First-principles data

Q: What does a collision-limit estimate on r2SCAN-D4//PBE0-D3(BJ) give for the gas-phase reaction SiMe(OMe)3 → SiMe(OMe)2 + OMe (remark: not checked against measurements)?
A: The log10 of the upper limit to the high-pressure-limit rate constant (s⁻¹) at 200 °C is -33.3, the log10 of the upper limit to the high-pressure-limit rate constant (s⁻¹) at 300 °C is -24.1 and the log10 of the upper limit to the high-pressure-limit rate constant (s⁻¹) at 400 °C is -17.7.

Task: estimate the a collision-limit estimate on ωB97M-V//PBE0-D3(BJ) result for the gas-phase reaction Bi(NH2)3 → Bi(NH2)2 + NH2 (remark: not checked against measurements).
Answer: log10 of the upper limit to the high-pressure-limit rate constant (s⁻¹) at 200 °C -8.2, log10 of the upper limit to the high-pressure-limit rate constant (s⁻¹) at 300 °C -3.6 and log10 of the upper limit to the high-pressure-limit rate constant (s⁻¹) at 400 °C -0.3

Q: What does a collision-limit estimate on ωB97M-V//PBE0-D3(BJ) give for the gas-phase reaction Ga(NEtMe)3 → Ga(NEtMe)2 + NEtMe (remark: not checked against measurements)?
A: The log10 of the upper limit to the high-pressure-limit rate constant (s⁻¹) at 200 °C is -13.0, the log10 of the upper limit to the high-pressure-limit rate constant (s⁻¹) at 300 °C is -7.2 and the log10 of the upper limit to the high-pressure-limit rate constant (s⁻¹) at 400 °C is -3.1.

Q: What does a collision-limit estimate on ωB97M(2)//PBE0-D3(BJ) give for the gas-phase reaction Te(iPr)2 → Te(iPr) + iPr (remark: not checked against measurements)?
A: The log10 of the upper limit to the high-pressure-limit rate constant (s⁻¹) at 200 °C is -3.3, the log10 of the upper limit to the high-pressure-limit rate constant (s⁻¹) at 300 °C is 0.8 and the log10 of the upper limit to the high-pressure-limit rate constant (s⁻¹) at 400 °C is 3.7.

Task: estimate the a collision-limit estimate on ωB97M-V//PBE0-D3(BJ) result for the gas-phase reaction Hf(SiH3)(OMe)3 → Hf(OMe)3 + SiH3 (remark: not checked against measurements).
Answer: log10 of the upper limit to the high-pressure-limit rate constant (s⁻¹) at 200 °C -11.7, log10 of the upper limit to the high-pressure-limit rate constant (s⁻¹) at 300 °C -6.3 and log10 of the upper limit to the high-pressure-limit rate constant (s⁻¹) at 400 °C -2.4

Task: estimate the a collision-limit estimate on PBE0-D3(BJ) result for the gas-phase reaction Ni(PMe3)2 → Ni(PMe3) + PMe3 (remark: not checked against measurements; a ground state's spin is unsure).
Answer: log10 of the upper limit to the high-pressure-limit rate constant (s⁻¹) at 200 °C -1.2, log10 of the upper limit to the high-pressure-limit rate constant (s⁻¹) at 300 °C 2.3 and log10 of the upper limit to the high-pressure-limit rate constant (s⁻¹) at 400 °C 4.7

Task: estimate the a collision-limit estimate on PBE0-D3(BJ) result for the gas-phase reaction Ti(GeH3)(NMe2)3 → Ti(NMe2)3 + GeH3 (remark: not checked against measurements).
Answer: log10 of the upper limit to the high-pressure-limit rate constant (s⁻¹) at 200 °C -7.7, log10 of the upper limit to the high-pressure-limit rate constant (s⁻¹) at 300 °C -3.1 and log10 of the upper limit to the high-pressure-limit rate constant (s⁻¹) at 400 °C 0.1

Q: What does a collision-limit estimate on ωB97M(2)//PBE0-D3(BJ) give for the gas-phase reaction YCp3(NH3) → YCp3 + NH3 (remark: not checked against measurements)?
A: The log10 of the upper limit to the high-pressure-limit rate constant (s⁻¹) at 200 °C is 8.6, the log10 of the upper limit to the high-pressure-limit rate constant (s⁻¹) at 300 °C is 10.0 and the log10 of the upper limit to the high-pressure-limit rate constant (s⁻¹) at 400 °C is 11.0.

Q: What does a collision-limit estimate on PBE0-D3(BJ) give for the gas-phase reaction Fe(CO)4(thf) → Fe(CO)3(thf) + CO (thf: tetrahydrofuran) (remark: not checked against measurements; a ground state's spin is unsure)?
A: The log10 of the upper limit to the high-pressure-limit rate constant (s⁻¹) at 200 °C is 8.3, the log10 of the upper limit to the high-pressure-limit rate constant (s⁻¹) at 300 °C is 10.3 and the log10 of the upper limit to the high-pressure-limit rate constant (s⁻¹) at 400 °C is 11.7.

Task: estimate the a collision-limit estimate on PBE0-D3(BJ) result for the gas-phase reaction Zr(NMe2)(OMe)3 → Zr(OMe)3 + NMe2 (remark: not checked against measurements).
Answer: log10 of the upper limit to the high-pressure-limit rate constant (s⁻¹) at 200 °C -17.7, log10 of the upper limit to the high-pressure-limit rate constant (s⁻¹) at 300 °C -11.1 and log10 of the upper limit to the high-pressure-limit rate constant (s⁻¹) at 400 °C -6.5

Task: estimate the a collision-limit estimate on ωB97M-V//PBE0-D3(BJ) result for the gas-phase reaction MnCp(CO)3 → MnCp(CO)2 + CO (remark: not checked against measurements; unsure, as CCSD(T) disagrees; a ground state's spin is unsure).
Answer: log10 of the upper limit to the high-pressure-limit rate constant (s⁻¹) at 200 °C -0.9, log10 of the upper limit to the high-pressure-limit rate constant (s⁻¹) at 300 °C 2.5 and log10 of the upper limit to the high-pressure-limit rate constant (s⁻¹) at 400 °C 4.9

Q: What does a collision-limit estimate on PBE0-D3(BJ) give for the gas-phase reaction Ge(NH2)4 → Ge(NH2)3 + NH2 (remark: not checked against measurements)?
A: The log10 of the upper limit to the high-pressure-limit rate constant (s⁻¹) at 200 °C is -19.7, the log10 of the upper limit to the high-pressure-limit rate constant (s⁻¹) at 300 °C is -12.9 and the log10 of the upper limit to the high-pressure-limit rate constant (s⁻¹) at 400 °C is -8.2.

Q: What does a collision-limit estimate on ωB97M(2)//PBE0-D3(BJ) give for the gas-phase reaction ZnMe(NEtMe) → Zn(NEtMe) + Me (remark: not checked against measurements)?
A: The log10 of the upper limit to the high-pressure-limit rate constant (s⁻¹) at 200 °C is -17.8, the log10 of the upper limit to the high-pressure-limit rate constant (s⁻¹) at 300 °C is -11.5 and the log10 of the upper limit to the high-pressure-limit rate constant (s⁻¹) at 400 °C is -7.0.

Q: What does a collision-limit estimate on ωB97M-V//PBE0-D3(BJ) give for the gas-phase reaction [Ba(OtBu)2]2 → 2 Ba(OtBu)2 (remark: not checked against measurements)?
A: The log10 of the upper limit to the high-pressure-limit rate constant (s⁻¹) at 200 °C is -3.2, the log10 of the upper limit to the high-pressure-limit rate constant (s⁻¹) at 300 °C is 1.2 and the log10 of the upper limit to the high-pressure-limit rate constant (s⁻¹) at 400 °C is 4.4.

Q: What does a collision-limit estimate on r2SCAN-D4//PBE0-D3(BJ) give for the gas-phase reaction Ru(C4H6)(CO)3 → Ru(CO)3 + butadiene (C4H6: butadiene) (remark: not checked against measurements)?
A: The log10 of the upper limit to the high-pressure-limit rate constant (s⁻¹) at 200 °C is -9.3, the log10 of the upper limit to the high-pressure-limit rate constant (s⁻¹) at 300 °C is -4.1 and the log10 of the upper limit to the high-pressure-limit rate constant (s⁻¹) at 400 °C is -0.5.

Q: What does a collision-limit estimate on CCSD(T)//PBE0-D3(BJ) give for the gas-phase reaction ZrCl3I → ZrCl3 + I (remark: not checked against measurements)?
A: The log10 of the upper limit to the high-pressure-limit rate constant (s⁻¹) at 200 °C is -19.6, the log10 of the upper limit to the high-pressure-limit rate constant (s⁻¹) at 300 °C is -13.3 and the log10 of the upper limit to the high-pressure-limit rate constant (s⁻¹) at 400 °C is -8.9.

Task: estimate the a collision-limit estimate on ωB97M-V//PBE0-D3(BJ) result for the gas-phase reaction Fe(dmp)2 → Fe(dmp) + dmp (dmp: 3-dimethylaminopropyl) (remark: not checked against measurements; a ground state's spin is unsure; spin-contaminated).
Answer: log10 of the upper limit to the high-pressure-limit rate constant (s⁻¹) at 200 °C -14.7, log10 of the upper limit to the high-pressure-limit rate constant (s⁻¹) at 300 °C -8.3 and log10 of the upper limit to the high-pressure-limit rate constant (s⁻¹) at 400 °C -3.9

Task: estimate the a collision-limit estimate on ωB97M-V//PBE0-D3(BJ) result for the gas-phase reaction GaF2 → GaF + F (remark: not checked against measurements).
Answer: log10 of the upper limit to the high-pressure-limit rate constant (s⁻¹) at 200 °C -14.8, log10 of the upper limit to the high-pressure-limit rate constant (s⁻¹) at 300 °C -9.5 and log10 of the upper limit to the high-pressure-limit rate constant (s⁻¹) at 400 °C -5.7

Task: estimate the a collision-limit estimate on CCSD(T)//PBE0-D3(BJ) result for the gas-phase reaction SiCl3(NHMe) → SiCl3 + NHMe (remark: not checked against measurements).
Answer: log10 of the upper limit to the high-pressure-limit rate constant (s⁻¹) at 200 °C -29.2, log10 of the upper limit to the high-pressure-limit rate constant (s⁻¹) at 300 °C -20.8 and log10 of the upper limit to the high-pressure-limit rate constant (s⁻¹) at 400 °C -14.9

Q: What does a collision-limit estimate on ωB97M-V//PBE0-D3(BJ) give for the gas-phase reaction [Sn(OMe)2]2 → 2 Sn(OMe)2 (remark: not checked against measurements)?
A: The log10 of the upper limit to the high-pressure-limit rate constant (s⁻¹) at 200 °C is 0.4, the log10 of the upper limit to the high-pressure-limit rate constant (s⁻¹) at 300 °C is 3.8 and the log10 of the upper limit to the high-pressure-limit rate constant (s⁻¹) at 400 °C is 6.1.

Q: What does a collision-limit estimate on PBE0-D3(BJ) give for the gas-phase reaction Pt(CO)3(PMe3) → Pt(CO)3 + PMe3 (remark: not checked against measurements)?
A: The log10 of the upper limit to the high-pressure-limit rate constant (s⁻¹) at 200 °C is 5.3, the log10 of the upper limit to the high-pressure-limit rate constant (s⁻¹) at 300 °C is 7.7 and the log10 of the upper limit to the high-pressure-limit rate constant (s⁻¹) at 400 °C is 9.3.

Q: What does a collision-limit estimate on PBE0-D3(BJ) give for the gas-phase reaction SnH3Br → SnH3 + Br (remark: not checked against measurements)?
A: The log10 of the upper limit to the high-pressure-limit rate constant (s⁻¹) at 200 °C is -20.2, the log10 of the upper limit to the high-pressure-limit rate constant (s⁻¹) at 300 °C is -13.8 and the log10 of the upper limit to the high-pressure-limit rate constant (s⁻¹) at 400 °C is -9.4.

Task: estimate the a collision-limit estimate on r2SCAN-D4//PBE0-D3(BJ) result for the gas-phase reaction MnCl2 → MnCl + Cl (remark: not checked against measurements).
Answer: log10 of the upper limit to the high-pressure-limit rate constant (s⁻¹) at 200 °C -31.9, log10 of the upper limit to the high-pressure-limit rate constant (s⁻¹) at 300 °C -23.4 and log10 of the upper limit to the high-pressure-limit rate constant (s⁻¹) at 400 °C -17.4

Q: What does a collision-limit estimate on r2SCAN-D4//PBE0-D3(BJ) give for the gas-phase reaction Zn(guan)2 → Zn(guan) + guan (guan: N,N'-diisopropyl-2-dimethylamidoguanidinato) (remark: not checked against measurements)?
A: The log10 of the upper limit to the high-pressure-limit rate constant (s⁻¹) at 200 °C is -17.5, the log10 of the upper limit to the high-pressure-limit rate constant (s⁻¹) at 300 °C is -10.6 and the log10 of the upper limit to the high-pressure-limit rate constant (s⁻¹) at 400 °C is -5.8.